Calculated properties

Q: What does r²SCAN on r²SCAN+rVV10 geometries give for intact adsorbed Ti(NMe2)4 on (110) surface of molybdenum with a 2×1 superstructure of oxygen in threefold hollows at half-monolayer coverage (coverage 0.89 per nm²) (remark: at best metastable, as a reacted form is lower)?
A: The work function with the adsorbate is 3.55 eV.

Task: estimate the LAK on r²SCAN geometries result for an O atom (bonded to 3 In and 1 Zn at 2.07 to 2.22 Å) in amorphous In-Ga-Zn-O (In:Ga:Zn = 3:1:1) (defect-free, quenched sample 5) (remark: such values missed their lab check; a learned potential made the glass).
Answer: quadrupole coupling C_Q of ¹⁷O 0.85 MHz

Q: What does r²SCAN with HSE06 band edges give for Se on Sb's site in Al8SbAs7 in F-43m (an ordered alloy) (remark: this method missed its lab check)?
A: The highest stable charge is 1 e and the lowest stable charge is 0.00 e.

Task: estimate the r²SCAN + T-matrix result for the point defect Mg_Ga in hexagonal GaN (charge -1) (remark: not checked against measurements; the defect's scattering is probably a little low; a charged defect's resonance can depend on the cell's size).
Answer: lowest resonant phonon-scattering frequency (sharp or broad, from the scattering phase shifts) 7.5 THz

Q: What does r²SCAN+rVV10 give for a single Pt adatom on monolayer h-BN under 1.5% of biaxial tension?
A: The distance to the nearest N atom (at its lowest site) is 2.00 Å, the height above the clean surface's outermost atom (at its lowest site) is 2.05 Å, the Bader charge (at its lowest site) is -0.09 e and the magnitude of its Hirshfeld spin moment (at its lowest site) is 0.00 μB.

Task: estimate the PBEsol on rescaled r²SCAN geometries result for interstitial B in Ta2AlC in P63/mmc (B takes a site of C and pushes that atom out, under 1 bar each of B2H6 and H2, if no compound forms) (remark: not checked against measurements; the lowest interstitial has a host atom off its site, which may take a high barrier to reach; in the undisturbed crystal it would dissolve less, bind to vacancies more strongly and perhaps move faster; beyond the dilute limit, so only a formal value).
Answer: log10 of the solubility in B atoms per host atom (800 °C) 0.3

Task: estimate the HSE06 result for the Ga_Sn–In_Sn complex in rutile SnO2 (charge -1, spin 1/2, about Cs symmetry, nucleus: In with 6 O at 2.11 to 2.28 Å, part of the defect, 2.28 Å from the atom with the most spin).
Answer: quadrupole coupling eQVzz/h of ¹¹⁵In 157 MHz, field-gradient asymmetry η 0.29, net spin on the atom (in its Voronoi cell) -0.004 electrons, net s spin on the atom (in its PAW sphere) -0.002 electrons, net p spin on the atom (in its PAW sphere) -0.004 electrons and net d spin on the atom (in its PAW sphere) -0.001 electrons

Task: estimate the r²SCAN result for a Zn atom (bonded to 5 O; to 4 O without the defect; 3.57 Å from the defect) at an O vacancy holding one H (charge -1; as H on metal; the missing O was bonded to 3 In and 1 Zn; nearest metals In at 1.8 Å, In at 2.1 Å, Zn at 2.2 Å, In at 2.3 Å and Ga at 3.2 Å) in amorphous In-Ga-Zn-O (In:Ga:Zn = 2:1:1) (remark: not checked against measurements; a learned potential made the glass; it may ionize in a larger cell; metals trap two of the electrons, and in HSE06 such forms are almost never as stable as charge +1; without the cell's charged background, about 0.2 eV higher per unit of positive charge; with the core hole its sign may differ).
Answer: initial-state Zn 1s binding-energy shift (relative to its element's mean in the defect-free film) -0.19 eV and initial-state Zn 1s binding-energy shift (relative to the same atom without the defect) 0.06 eV

Q: What does r²SCAN give for an O atom (bonded to 3 In and 1 Zn; 2.77 Å from the defect) at interstitial H (charge -1; as H on metal; nearest metals Zn at 1.6 Å, In at 1.9 Å, Zn at 2.2 Å, Zn at 3.1 Å and In at 3.2 Å) in amorphous In-Zn-O with In:Zn = 1:5 (remark: not checked against measurements; a learned potential made the glass; usually not the lowest form at this charge; includes a lasting rearrangement of the glass; without the cell's charged background, about 0.2 eV higher per unit of positive charge; with the core hole its sign may differ)?
A: The initial-state O 1s binding-energy shift (relative to its element's mean in the defect-free film) is 0.01 eV and the initial-state O 1s binding-energy shift (relative to the same atom without the defect) is 0.12 eV.

Q: What does ωB97M-V/SMD//B3LYP-D4 give for the aqueous cleavage of the Si-O bond of SiH2(SiH3)-OH (a cluster model of silicon) by acid hydrolysis with H3O⁺ (3 further explicit waters, etchant at 1 mol/L, associative path) (remark: this method missed its lab check; probably too high, as the hydronium must stay beside the bond)?
A: The Gibbs energy of the reactant complex relative to the separated reactants (25 °C) is 29.5 kJ/mol, the Gibbs energy of the intermediate relative to the separated reactants (adduct, 25 °C) is 48.7 kJ/mol and the Gibbs energy of the product complex relative to the separated reactants (25 °C) is 32.4 kJ/mol.

Task: estimate the r²SCAN+rVV10 result for the reaction Nb-O + H2S → Nb-SH + H-O of one molecule with one Nb-O bond in amorphous Nb2O5 (at one 1.94 Å bond picked as typical, with the attacked Nb bonded to 7 O, and the leaving O to 2 Nb at an angle of 166° to the bond) (remark: a learned potential made the glass; other bonds change too; the attacked bond doesn't fully break).
Answer: zero-point correction to the transition-state energy (relative to the free gas and the empty glass) 0.04 eV and zero-point correction to the reaction energy (from the free gas and the empty glass) 0.18 eV

Task: estimate the HSE06-D3(BJ)//r²SCAN+rVV10 with a CCSD(T) cluster correction result for the etch step (*Si)2SiCl2 + Br(g) → (*Si)SiBrCl2 + *Si• (Br• breaking the Si-Si back bond; once the site has reacted with 1 Cl2) on Si(100)-(2×1):Cl with one Cl on each dimer atom (1.18 nm² cell) (remark: this method missed its lab check on barriers; includes the strain of a crowded layer; semilocal DFT tends to lower or remove radicals' barriers; the path was followed in a higher electronic state).
Answer: activation barrier (from the adsorbed state) 0.31 eV and reverse barrier 1.89 eV

Q: What does HSE06 give for the B_C–V_Si complex in 4H-SiC (on the hexagonal site of C and the hexagonal site of Si, net spin 0 μB at charge +1 and 1 μB at charge 0) (remark: one charge is never the lowest (negative U); the same atoms are lower as another defect; the spin is unsure; it has rearranged away from the named sites; such values missed their lab check)?
A: The relaxation energy (charge +1, from the geometry of charge 0) is 0.56 eV, the Huang Rhys factor (charge +1, from the geometry of charge 0) is 13, the effective phonon energy (charge +1, along the +1/0 configuration coordinate) is 38 meV, the relaxation energy (charge 0, from the geometry of charge +1) is 0.54 eV, the Huang Rhys factor (charge 0, from the geometry of charge +1) is 12 and the effective phonon energy (charge 0, along the +1/0 configuration coordinate) is 40 meV.

Task: estimate the r²SCAN+rVV10 with HSE06 band edges result for Ir on Mg's site in MgZnSe2 in P-4m2 (an ordered alloy, with the pure elements as reservoirs) (remark: not checked against measurements).
Answer: formation energy with Fermi level in mid gap 4.94 eV and most stable charge with Fermi level in mid gap 0.00 e

Q: What does PBEsol give for the band of the rock of CH3 bonded to C (mixed with the twist of CH2 bonded to Al and C; wag of CH2 bonded to Al and C; the lower in wavenumber of 2 such; 4 modes per cell) at the reacting site after the step O-H* + AlEt3 → O-AlEt2* + C2H6 on hydroxyl-terminated monoclinic HfO2(-111) with 2.3 terminal and 2.3 bridged OH per nm² (1.3 nm² cell) (remark: not checked against measurements; the product may have lower forms; rough, from few k-points)?
A: The infrared intensity (per cell, summed over both in-plane directions) is 130 km/mol.

Task: estimate the rev-vdW-DF2 result for cyclo[CH2CH2CHCHCH] adsorbed on Al-terminated D023-ZrAl3(110).
Answer: net Bader charge on the adsorbate -0.84 e, work function change on adsorption (one adsorbate per 1.47 nm²) -0.32 eV and highest harmonic wavenumber of the adsorbate 3072 cm-1

Task: estimate the HSE06 on r²SCAN geometries result for an O atom (bonded to 3 In and 1 Ga; 3.82 Å from the defect) at interstitial H (charge +1; as a hydroxyl; nearest metals In at 2.5 Å, In at 2.7 Å, In at 2.7 Å, In at 2.8 Å and In at 2.9 Å) in amorphous In-Ga-O with In:Ga = 2:1 (remark: such values missed their lab check; a learned potential made the glass).
Answer: quadrupole coupling C_Q of ¹⁷O -3.47 MHz

Task: estimate the ωB97M-V/SMD//B3LYP-D4 result for the first intermediate in the aqueous cleavage of the Si-O bond of Si(OSiH3)2(O⁻)-OSiH3 (a cluster model of SiO2 in an alkali) by acid hydrolysis with H3O⁺ (3 further explicit waters, etchant at 1 mol/L, associative path; at this point: adduct).
Answer: Si-O Wiberg bond order (bond to the leaving group) 0.68, intrinsic atomic orbital charge on the central Si 1.87 e and intrinsic atomic orbital charge on the leaving O -1.02 e

Q: What does RPBE give for Cr at the Σ3 (111)[1-10] symmetric tilt grain boundary in fcc Cu (one solute atom per 0.66 nm²) (remark: the same calculation in r2SCAN missed its lab check)?
A: The segregation energy from a substitutional site in bulk Cu (negative if bound) (most stable site) is 0.03 eV.

Q: What does r²SCAN give for an In atom (neighbours O at 2.08, 2.10, 2.12, 2.16 and 2.17 Å; nearest metal Ga at 3.26 Å; 1.92 Å from the defect) at an O vacancy (charge +2; the missing O was bonded to 1 In and 2 Ga; nearest metals Ga at 1.8 Å, In at 1.9 Å, Ga at 2.9 Å, Ga at 3.2 Å and In at 3.7 Å) in amorphous In-Ga-O with In:Ga = 1:1 (remark: not checked against measurements; a learned potential made the glass; without the cell's charged background, about 0.2 eV higher per unit of positive charge; with the core hole its sign may differ)?
A: The initial-state In 1s binding-energy shift (relative to its element's mean in the defect-free film) is 0.04 eV and the initial-state In 1s binding-energy shift (relative to the same atom without the defect) is 0.46 eV.

Q: What does r²SCAN ΔSCF on r²SCAN+rVV10 geometries give for a Cl atom (bonded to Nb) of intact adsorbed NbCl5 on pristine Ir(111) (coverage 0.98 per nm²) (remark: not checked against measurements; a charge-transfer final state, so the main line may lie higher)?
A: The core-level Cl 2p3/2 binding-energy shift (relative to Cl bonded to Nb in gaseous NbCl5, a mean over 5 such atoms, after adding the adsorbate-free surface's work function) is -2.62 eV and the final-state (screening) part of the Cl 2p3/2 shift (relative to Cl bonded to Nb in gaseous NbCl5, a mean over 5 such atoms, after adding the adsorbate-free surface's work function) is -1.96 eV.

Task: estimate the r²SCAN+rVV10 result for one NO molecule in regular-density glassy SiO2 (structure created by bond switching) (at one cell's bottleneck, in a ring of 9 Si and 9 O atoms, centred 2.1 Å from the nearest atom of the undisturbed glass, closest contact N to O 2.42 Å, at the transition state) (remark: the glass is a bond-switching model; the search can miss sites where the gas takes an electron or reacts).
Answer: harmonic wavenumber of the guest with the glass held still (highest mode) 1950 cm-1, harmonic wavenumber of the guest with the glass held still (2nd highest mode) 320 cm-1, harmonic wavenumber of the guest with the glass held still (3rd highest mode) 270 cm-1, harmonic wavenumber of the guest with the glass held still (4th highest mode) 160 cm-1 and harmonic wavenumber of the guest with the glass held still (5th highest mode) 110 cm-1

Q: What does r²SCAN+rVV10 give for one Kr atom in amorphous Y2Si2O7 (at one cell's lowest site, centred 2.58 Å from the nearest atom of the undisturbed glass, closest contact Kr to O 2.79 Å) (remark: not checked against measurements; a learned potential made the glass)?
A: The solution energy (from the free gas, negative if bound) is 0.57 eV and the zero-point correction to the solution energy is 0.02 eV.

Q: What does HSE06 + one-dimensional multiphonon theory give for the S_O–V_Ga complex in monoclinic Ga2O3 (on the Ga site with 4 O neighbours at a mean 1.84 Å and the O site with 3 Ga neighbours at a mean 1.87 Å, net spin 0 μB at charge +3 and 1 μB at charge +2) (remark: it has rearranged away from the named sites; the same atoms are lower as another defect; one charge is never the lowest (negative U); one vibration describes it poorly; from an extrapolated curve; such values missed their lab check badly, and real capture can be far faster)?
A: The direct multiphonon capture cross-section at 150 K (electron capture at charge +3) is 2.4e-14 cm².